{"compound": "tetragonal Nb1 Ta5 Ti2", "space_group": "I4/mmm", "system": "neutral point defect Ta_{Ti}, supercell size: 32 atoms, reference: pure elements", "method": "HSE06 hybrid DFT", "remark": "doubtful: it includes the strain energy of another functional's geometry", "defect formation energy [eV]": -0.33}
{"compound": "tetragonal Mo2 Ta3", "space_group": "I4/mmm", "system": "neutral point defect H_{i}, 25-atom supercell, Mo-rich conditions", "method": "BLYP", "remark": "doubtful: it includes the strain energy of another functional's geometry", "defect formation energy [eV]": -0.09}
{"compound": "triclinic Au8 In3 La3", "space_group": "P-1", "system": "neutral point defect Au_{La} (17-fold site), supercell size: 28 atoms, reference: pure elements", "method": "DFT (PBEsol)", "defect formation energy [eV]": 3.42}
{"compound": "trigonal Mg7 Zn1", "space_group": "P3m1", "system": "neutral point defect V_{Mg} (site 3 of 3), 72-atom supercell, Mg-rich conditions", "method": "AM05", "remark": "doubtful: it includes the strain energy of another functional's geometry", "defect formation energy [eV]": 0.87}
{"compound": "cubic Br6 Rb2 V1", "space_group": "Fm-3m", "system": "neutral point defect Xe_{i}, supercell size: 36 atoms, reference: pure elements", "method": "r2SCAN meta-GGA", "remark": "doubtful: it includes the strain energy of another functional's geometry", "defect formation energy [eV]": 1.74}
{"compound": "Ag3AsO4", "space_group": "P-1", "system": "neutral Ag vacancy (site 1 of 4), 32-atom cell, from the pure elements", "method": "r2SCAN meta-GGA", "defect formation energy [eV]": 0.86}
{"compound": "In2GaTe3", "space_group": "P-3m1", "system": "neutral In vacancy, 24-atom cell, from the pure elements", "method": "r2SCAN meta-GGA", "remark": "doubtful", "defect formation energy [eV]": 0.32}
{"compound": "monoclinic Ge2 Hf1 O8 Ti1", "space_group": "Cm", "system": "neutral point defect V_{Ge} (site 1 of 2), supercell size: 36 atoms, reference: pure elements", "method": "HSE06 hybrid DFT", "defect formation energy [eV]": 11.58}